{"formula": "Sn2S3Se", "sg": "No. 6", "case": "+3% biaxial strain in the (100) plane, other dimensions held", "xc": "PBE+D3(BJ)", "mean distance to the nearest neighbour [Å]": 2.636, "shortest distance from Se to its first shell of neighbours [Å]": 2.725, "longest distance from Se to its first shell of neighbours [Å]": 2.728}
{"formula": "MnInGaO4", "sg": "No. 160", "case": "on the lattice of CuInGaO4", "xc": "r²SCAN", "remark": "doubtful", "density of states within about 0.2 eV of the Fermi level [states/eV per atom]": 0.062, "spin polarisation near the Fermi level [%]": 76.54}
{"formula": "SrSbFeMnO6", "sg": "R3", "xc": "TPSS", "largest spin moment on one atom [μB]": 2.722}
{"formula": "Cu2SnTe3", "sg": "No. 9", "xc": "r²SCAN", "calculated band gap [eV]": 0.00}
{"formula": "In8TeS3Se4", "sg": "No. 156", "xc": "r2SCAN+D3(BJ)", "formation energy [eV/atom]": -0.65}
{"formula": "SnV2CGe2", "sg": "P3m1", "xc": "LDA", "volume [Å³/atom]": 16.2}
{"formula": "Y6ScGaN8", "sg": "No. 10", "case": "+1.2% biaxial strain in the (001) plane", "xc": "PBEsol", "energy relative to the unstrained cell [meV/atom]": 4.452, "mean in-plane stress, positive in tension [GPa]": 4.442}
{"formula": "Ga4PAs3", "sg": "No. 8", "xc": "r²SCAN", "mean electron effective mass [m_e]": 0.07, "experimental value": "GaP0.25As0.75 (alloy, F-43m): electron mass 0.15 m_e (5.7e+18 carriers per cm³, 300 K, n-type, reflectivity and Faraday rotation)"}
{"formula": "Sr2SnMnO6", "sg": "P4/mmm", "xc": "r²SCAN", "remark": "not the ground state", "largest spin moment on one atom [μB]": 2.871}
{"formula": "Co7Si4", "sg": "No. 187", "case": "spins ferromagnetic", "xc": "LDA", "spin polarisation near the Fermi level [%]": -12.13, "largest spin moment on one atom [μB]": 0.494}
{"formula": "w-BN", "xc": "GFN1-xTB (tight binding)", "hole mass (harmonic mean over directions) [m_e]": 0.974}
{"formula": "TaWSe4", "sg": "C2/m", "case": "+2% uniaxial strain along [001]", "xc": "PBE+D3(BJ)", "remark": "doubtful", "density of states within about 0.4 eV of the Fermi level [states/eV per atom]": 0.453}